DFT results

[PW91] FeSi-type PtAl, (110) face, 10.4 Å film: density of states within about 0.2 eV of the Fermi level = 0.360 states/eV per atom
[DFT (r2SCAN)] SnC₃Si₂₀ in P3m1 (remark: doubtful: it includes the strain energy of another functional's geometry): energy of formation = 0.23 eV per atom
[DFT (PBE)] layered hexagonal aluminum nitride, (101̄0) face, 14.3 Å film: ionization potential = 4.61 eV [measured: AlN (P63mc): ionisation energy 9.5 eV (air-exposed epitaxial film, unchanged after sputter and anneal, synchrotron ARUPS)]
[DFT (PBE)] TeSe in P4/mmm: density of states within about 0.4 eV of the Fermi level = 0.608 states/eV per atom